Calculated properties

anatase TiO2(101) after fluorination to 10.3 F nm⁻², reaction Ti(Me2amd)2* + 2 F* → Ti vacancy + TiF2(Me2amd)2(g) (Me2amd = N,N'-dimethylacetamidinate) at a top Ti atom (originally bonded to 4 O and 2 F), 1.16 nm² cell by rev-vdW-DF2//r²SCAN+rVV10 (remark: not checked against measurements; a state may be metastable) => desorption energy of the etching product 3.02 eV
hydroxylated (0001) slab of hexagonal La2O3 (OH coverage: 10.0 nm⁻²), Si atom (in SiH2; bonded to 2 H, and to 2 O of the surface) of reacted SiH2Cl2 (split into SiH2 (on O) and 2 × Cl (on La)), coverage 0.83 per nm² by r²SCAN ΔSCF on r²SCAN+rVV10 geometries (remark: not checked against measurements; one of several forms of this termination; the surface is metastable, as it has a lower form; other products may be lower; a little less sure, as it converged slowly) => Si 2p3/2 core-level shift relative to Si bonded to 2 H and 2 Cl in gas-phase SiH2Cl2 -2.58 eV, relaxation part of the Si 2p3/2 XPS chemical shift relative to silicon bonded to 2 hydrogen and 2 chlorine atoms in gas-phase SiH2Cl2 -0.90 eV
hydroxylated m-HfO2(001) surface at a bridging OH coverage of 7.6 nm⁻², band of the bend of OH bonded to two Hf (mixed with the symmetric Hf-O stretch of O bonded to two Hf; the 5th highest in wavenumber of 5 such; one mode per cell) at the reacting site after the step O-H* + (O)2HfCl2* → (O)3HfCl* + HCl (earlier: HfCl4 binds at O-H and loses Cl as HCl, then the grafted group loses Cl as HCl to another O-H; one surface proton had also moved), 1.1 nm² cell by DFT-PBEsol (remark: such values missed their lab check in r2SCAN+rVV10; the product may have lower forms; less sure, as it couples to atoms that were held) => band position (harmonic approximation) 668 cm⁻¹
Zr(CH3CH(CH2)CH3)F3_ads → ZrF3_ads + CH3CH(CH2)CH3_ads on Al-terminated D023-ZrAl3(110) by RPBE//rev-vdW-DF2 (remark: this method puts whole depositions too far uphill) => reaction energy E_rxn, non-interacting separate adsorbates 0.19 eV
Si, defect pair of a substitutional Au dopant and interstitial Li (Au_Si–Li_i), charge -2, atom: Au with 4 Si at 2.33 to 2.40 Å and 1 Li at 2.40 Å, part of the defect by HSE06 ΔSCF on r²SCAN geometries (remark: such values missed their lab check, which had only other elements; the reference defect: the ground state's spin is unsure; one k-point can split like atoms by about 0.3 eV; the frozen core may make Au's shifts too large) => Au 4f core-level shift with respect to Au_Si in the -1 charge state -1.01 eV
amorphous multicomponent oxide with In, Ga and Zn cations in a mole ratio of 1:1:2, O atom (bonded to 1 In and 2 Zn; to 2 In and 2 Zn without the defect; 3.66 Å from the defect) at an O vacancy (charge +2; the missing O was bonded to 2 In and 2 Zn; nearest metals Zn at 2.3 Å, In at 2.3 Å, In at 2.4 Å, Zn at 2.9 Å and Zn at 3.2 Å) by LAK on r²SCAN geometries (remark: such values missed their lab check; a learned potential made the glass; includes a lasting rearrangement of the glass) => NQCC C_Q for ¹⁷O -2.76 MHz
SiO2(101) (α-cristobalite, 4.9 single silanols/nm²), band of the symmetric C-H stretch of CH3 bonded to Si (3 modes per cell) at the reacting site before the step O-SiMe3* + MgCp2 → O-Mg(C5H5)* + Si(C5H5)Me3 (earlier: SiMe3(NMe2) binds at O-H and loses NMe2 as HNMe2), 1.6 nm² cell by r²SCAN+rVV10 (remark: such values missed their lab check in r2SCAN+rVV10) => intensity-weighted centroid of the harmonic frequencies 3008 cm⁻¹, anharmonic wavenumber estimated from a Morse potential 2882 cm⁻¹, harmonic wavenumber ν̃ of the deuterated analogue (D instead of H) 2162 cm⁻¹
zircon-type ZrSiO4, defect pair of an Al substitutional on Si and a P substitutional on Si (AlSi–PSi), charge +1, spin 1/2, about Cs symmetry, nucleus: Zr with 8 O at 2.07 to 2.30 Å, 2.23 Å from the atom with the most spin by DD-PBE0 on HSE06 geometries (remark: the isotropic part is numerically unsure by about 3 MHz; the isotropic part lacks core polarization) => isotropic hyperfine parameter a for zirconium-91 8.31 MHz
ZnO (P63mc) with Ge on 6.25% of the Zn sites (2.6×10²¹ cm⁻³), periodic array of neutral dopants, at the undoped r2SCAN lattice, site symmetry m, no spin-orbit coupling by TASK on r²SCAN geometries (remark: not checked against measurements) => energy shift of the top of the valence band on doping, with the cores of the host atoms lined up -0.077 eV, VBM spectral weight 66 %, atom-projected weight of Ge at the valence band edge E_V 0.6 %
reaction Ti(N(CH3)2)3Cp(g) + 2 SiH4(g) → TiSi2(s) + C2H4(g) + 3 HCN(g) + 6 CH4(g) by ωB97M-V with measured sublimation enthalpies and rev-vdW-DF2's formation energy of the solid (remark: this method missed its lab check) => heat of reaction at 298 K (ΔH) -0.97 eV
reaction Cu(dmap)2* → Cu(dmap)* + dmap* on Al-terminated θ-CuAl2(001) precovered with 2.7 CH3CH(CH2)CH3 per nm², 1.83 nm² cell, dmap: 1-dimethylamino-2-propoxide by harmonic transition-state theory on optB88-vdW//rev-vdW-DF2 (remark: the same calculation in rev-vdW-DF2 missed its lab check on clean surfaces' barriers; the surface itself rearranges; the layer rearranges into a higher form than its reference, and a lower one may exist; the search may have missed a lower arrangement of the layer; any barrier to entering the layer is left out; may be too fast, as any rise to the separated fragments isn't counted) => log10 of the reactive sticking coefficient at 300 °C, neglecting site blocking by the layer 0.0
Ba-doped polar orthorhombic Hf0.5Zr0.5O2 (Pca2₁) with Ba on 3.12% of cation sites and charge-compensating vacancies on 1.56% of O sites, (111) film at -1% biaxial strain, one quasi-random Zr16Hf15BaO63 cell, uniform polarization reversal with the polar and spacer layers swapping roles by HSE06 on r²SCAN+rVV10 geometries (remark: not checked against measurements) => energy barrier to polarisation reversal, ΔE_b 55.6 meV per formula unit
initially bare monoclinic WO3(001), after replacing 1.8 O per nm² by 2 F each, 1.08 nm² cell by HSE06//r²SCAN+rVV10 => valence-band maximum (VBM) of the upper half-slab on the absolute vacuum scale -9.75 eV, lowest unoccupied state in the upper half of the slab, referenced to the vacuum level -6.82 eV
clean InN(000-1) surface with indium adatoms in a (2×2) arrangement, reaction C3H8(g) → CH(CH3)2* + H* (dissociative adsorption; CH(CH3)2 goes to the In adatom and H to the N rest atom) at an adatom and the nearest rest atom (bare In and bare N), 1.30 nm² cell by rev-vdW-DF2//r²SCAN+rVV10 (remark: r2SCAN+rVV10 missed its lab check on barriers; a spin crossing wasn't calculated) => activation barrier relative to the adsorbed state 0.45 eV, E_TS − E(separated reactants) 0.13 eV, activation energy for the back reaction 2.18 eV, E_a,overall (largest energy increase from any state to a later one) 0.45 eV
pristine NiAl(110), ordered monolayer of the phosphonic acid C8H19O3P (R-PO(OH)2 → RPO3* + H2, R = octyl) by BEEF-vdW on rev-vdW-DF2 geometries (remark: not checked against measurements; a small difference, which magnifies errors; at one density or more, the molecules pull a cation off the surface, and may etch it) => differential reaction energy per molecule from 3.46 to 4.33 molecules/nm² (negative = favorable) 0.9 eV
Ca/Hf co-doped rocksalt Al0.67Sc0.33N with 4.17% Ca and 4.17% Hf on the cation sites, stress-free, one quasi-random Al28Sc16Hf2Ca2N48 cell by DFT-r2SCAN (remark: the same calculation in r2SCAN+rVV10 missed its lab check) => relative energy (wurtzite phase = 0) 132.7 meV per formula unit
2H-MoS2 (P6_3/mmc, No. 194), defect pair of a Re substitutional on Mo and interstitial H (Re_Mo–H_i), 2H polytype, at the measured lattice, charge 0, Cs symmetry, atom: the defect's H, with 1 S as neighbours by DFT-r2SCAN => largest principal self-force constant with all other atoms frozen 17.2 eV/Å², middle eigenvalue of the on-site force-constant matrix with all other atoms held fixed 2.55 eV/Å², smallest eigenvalue of the on-site force-constant matrix with all other atoms held fixed 1.86 eV/Å², harmonic ZPE(H) − ZPE(D) 66 meV
GaN (gallium nitride), defect pair of a F substitutional on N and interstitial H (F_N–H_i), net spin 0 μB at charge +3 and 1 μB at charge +2 by HISS + one-dimensional multiphonon theory with HSE06 coupling (remark: one charge is never the lowest (negative U); the pair isn't bound at some charges; one vibration describes it poorly; from an extrapolated curve; near or past the s-wave limit, so it only shows fast capture; such values missed their lab check badly, and real capture can be far faster) => electron trapping cross-section at 300 K, direct multiphonon mechanism, trap charge +3 before capture 2.2e-11 cm²
atomic H adsorbed on Ru(0001) precovered with 1.9 hfac per nm², 1.59 nm² cell, hfac: hexafluoroacetylacetonate by optB88-vdW//rev-vdW-DF2 (remark: the same calculation in rev-vdW-DF2 missed its lab check on clean surfaces; the clean surface's cell may differ in width) => ΔΔE_ads vs. clean surface (positive = weaker binding) -0.04 eV
gas-phase dissociative electron attachment e⁻ + CoEt(CO)4 → CoEt(CO)3⁻ (rearranged) + CO by r²SCAN-D4//ωB97X-D3(BJ) (remark: not checked against measurements; the double hybrid and the other functionals disagree) => minimum energy thermochemically required for the reaction at 0 K -0.35 eV
substitutional Ni on the Pt site adjacent to a Se vacancy in freestanding single-layer 1T-PtSe2 by dielectric-dependent range-separated hybrid r²SCAN (remark: such values missed their lab check) => (1+/0) thermodynamic transition level above the valence band edge 0.54 eV, (1+/0) thermodynamic transition level below the conduction band edge 1.94 eV, Fermi-level position of the +1/0 charge-state transition, with the vacuum level as zero -5.90 eV, (0/1−) thermodynamic transition level above the valence band edge 1.55 eV, (0/1−) thermodynamic transition level below the conduction band edge 0.92 eV, Fermi-level position of the 0/-1 charge-state transition, with the vacuum level as zero -4.89 eV
theta-Al2O3, defect pair of a Mg substitutional on Al and interstitial H (Mg_Al–H_i), charge 0, C1 symmetry, local vibrational mode: the 2nd highest of 2, a bend or wag of H across its bond to O by DFT-r2SCAN => fraction of the mode's kinetic energy localized on the defect's H atom 0.93, mode kinetic energy fraction on O at 0.99 Å from the defect's H 0.04
single C atom on pristine freestanding graphene by r²SCAN+rVV10 (remark: barely checked against measurements) => adsorption energy E_ads at the most favourable site (referenced to the free atom, positive means bound) 1.00 eV
a 5-atom Re cluster on Ta(110), lowest form found, unreacted with the surface by r²SCAN+rVV10 (remark: this method missed its lab check) => binding energy per atom relative to isolated adatoms (positive = bound) 0.20 eV, energy per atom relative to the bulk metal 0.76 eV, E_bind per atom, free-atom reference (positive = stable) 7.20 eV, energy to split into supported clusters of 3 and 2 atoms 0.98 eV